DFT-r2SCAN run on a-InGaZnO4 model prepared by cooling at 270 K/ps, O atom (bonded to 1 In and 2 Zn; 3.85 Å from the defect) at interstitial H (charge -1; as H on metal; nearest metals Zn at 1.6 Å, Ga at 2.4 Å, Ga at 2.6 Å, Zn at 3.3 Å and Zn at 3.4 Å) (remark: not checked against measurements; a learned potential made the glass; usually not the lowest form at this charge; includes a lasting rearrangement of the glass; without the cell's charged background, about 0.2 eV higher per unit of positive charge; with the core hole its sign may differ) finished: O 1s BE shift (initial state only) vs. mean O BE of the defect-free film = -0.84 eV, initial-state contribution to the O 1s binding energy shift, referenced to the same atom with no defect present = 0.07 eV